Calculated properties

With DD-RSH-CAM, we obtain for interstitial C in ordered AlSb$_{0.5}$As$_{0.5}$ [P$\bar{4}$m2, tetragonal] (an ordered alloy) (remark: a lower state may be missing; this method missed its lab check on levels) a zero phonon line (hole capture at charge -1) of 0.97 eV, a relaxation energy (hole capture at charge -1) of 0.38 eV, a mean phonon energy (hole capture at charge -1) of 34 meV, a classical barrier to nonradiative capture (hole capture at charge -1) of 0.23 eV, an emission peak if radiative (hole capture at charge -1) of 0.59 eV and an emission width at 300 K (hole capture at charge -1) of 0.35 eV.
Calculations on Ru on Ti's site in rhombohedral BaTiO3 [R3m] with r²SCAN with HSE06 band edges yield a zero phonon line (hole capture at charge 0) of 2.20 eV, a relaxation energy (hole capture at charge 0) of 0.84 eV, a mean phonon energy (hole capture at charge 0) of 70 meV, a lower bound on the Huang Rhys factor (hole capture at charge 0) of 11.9, a classical barrier to nonradiative capture (hole capture at charge 0) of 0.56 eV and an emission width at 300 K (hole capture at charge 0) of 0.61 eV.
Calculations on Ir at the Zn position in dizinc stannate (Zn$_2$SnO$_4$) [P4$_1$22, tetragonal] (on the 4a site with 6 O neighbours at a mean 2.13 Å) with HSE06 yield a zero phonon line (electron capture at charge +2) of 1.86 eV, a relaxation energy (electron capture at charge +2) of 0.78 eV, a mean phonon energy (electron capture at charge +2) of 69 meV, a lower bound on the Huang Rhys factor (electron capture at charge +2) of 11.3, a classical barrier to nonradiative capture (electron capture at charge +2) of 0.37 eV and an emission peak if radiative (electron capture at charge +2) of 1.07 eV.
Calculations on Nb at the Mg position in ordered Mg$_{0.125}$Zn$_{0.875}$Se [F$\bar{4}$3m, cubic] (an ordered alloy) with DD-RSH-CAM yield a zero phonon line (electron capture at charge +2) of 2.46 eV, a relaxation energy (electron capture at charge +2) of 0.36 eV, a mean phonon energy (electron capture at charge +2) of 27 meV, a lower bound on the Huang Rhys factor (electron capture at charge +2) of 13.4, a classical barrier to nonradiative capture (electron capture at charge +2) of 3.04 eV and an emission peak if radiative (electron capture at charge +2) of 2.10 eV.